Calculated properties

MS2 run on ordered Ba0.5Sr0.5HfO3 [Fm-3m, No. 225] finished: me* = 0.47 m_0
GLLB-SC run on ordered Mo0.5W0.5S2 [P-6m2, No. 187], +1.6% biaxial strain in the (0001) plane, other dimensions held finished: me* = 0.68 m_0
PBEsol+D3(BJ) run on Na3S4Sb [I-43m, No. 217], at 2 GPa finished: me* = 0.72 m_0
SCAN run on Ga4Se3S, sheet, -0.5% biaxial strain in its plane finished: me* = 0.30 m_0
r²SCAN run on InGa3N4 [P3m1] finished: me* = 0.14 m_0
rev-vdW-DF2 run on GeF2 [P212121], -1.5% biaxial strain in the (100) plane (remark: doubtful) finished: me* = 0.90 m_0
PBE+D3(BJ) run on InGa5Te6 [Cm] (remark: doubtful) finished: me* = 0.25 m_0
PW91 run on Al3N2P [Cmc21, No. 36] finished: me* = 0.38 m_0